Simulation summary

When orthorhombic Ru7LiN (Amm2) is calculated with r2SCAN, the TD-DFT optical penetration depth δp at λ = 30.4 nm is 19.4 nm, the TD-DFT optical penetration depth δp at λ = 58.4 nm is 4.3 nm, the 30.4 nm reflectivity calculated with time-dependent DFT is 0.98 % and the 58.4 nm reflectivity calculated with time-dependent DFT is 26.1 %. We ran r2SCAN on Ag2BeGeS4 (I-4) and found that its TD-DFT optical penetration depth δp at λ = 30.4 nm is 34.1 nm, its TD-DFT optical penetration depth δp at λ = 58.4 nm is 15.7 nm, its 30.4 nm reflectivity calculated with time-dependent DFT is 0.32 %, its 58.4 nm reflectivity calculated with time-dependent DFT is 7.6 % and its optical penetration depth at 30.4 nm divided by that at 58.4 nm is 2.2.